[MACE-MPA-0 (machine-learned potential)] CsCuZnSe2 (Cmme): bulk modulus K = 17 GPa
[DFT (PBEsol)] HfSnO₄ (P4̄m2): effective mass of electrons = 0.29 m0